Simulation summary

Within r2SCAN meta-GGA, the (120) surface of Nb5Se4 (I4/m) (remark: perhaps lowered by a distortion) is found to have a surface energy of 0.73 J/m2.